Simulation summary

| formula | case | theory | remark | adsorption energy penalty vs. the clean surface (positive = weaker binding) [eV] |
|---|---|---|---|---|
| Mo(CH₂CHCH₂)₄ adsorbed on CH₂CHCH₂-precovered Mo(110) with 2.9 CH₂CHCH₂ per nm² | surface cell area 1.75 nm² | rev-vdW-DF2 | this method missed its lab check on clean surfaces; the layer rearranges into a higher form than its reference, and a lower one may exist; the search may have missed a lower arrangement of the layer; it binds differently on the clean surface | 1.43 |